1. CHfNV in R3m: GGA-PBEsol E_form -1.15 eV/atom